First-principles data

* a-SiO2, one HCl molecule: PBE0-D3(BJ) on r²SCAN+rVV10 geometries (remark: not checked against measurements; a learned potential made the glass) solution energy at the lowest site (from the free gas, negative if bound, median over 5 cells) -0.41 eV
* amorphous SiO2 (OH/Si = 1/6, modeled as Si36O75H6), one CH4 molecule: PBE0-D3(BJ) on r²SCAN+rVV10 geometries (remark: not checked against measurements; the glass is a bond-switching model) solution energy at the lowest site (from the free gas, negative if bound, median over 5 cells) -0.32 eV
* hydrogenated amorphous Si network (H12Si108) in which 10% of the atoms are H, one CO molecule: r²SCAN on r²SCAN+rVV10 geometries (remark: not checked against measurements; a learned potential made the glass; for the intact gas, which may also react with the glass) solution energy at the lowest site (from the free gas, negative if bound, median over 5 cells) 0.22 eV
* hydrogenated amorphous silicon carbonitride (SiCN:H) with 21% H (modelled as Si46N32C26H28), one N2 molecule: rev-vdW-DF2 on r²SCAN+rVV10 geometries (remark: not checked against measurements; the glass is a bond-switching model; for the intact gas, which may also react with the glass; in some cells counted from a lower form of the glass) solution energy at the lowest site (from the free gas, negative if bound, median over 5 cells) -0.24 eV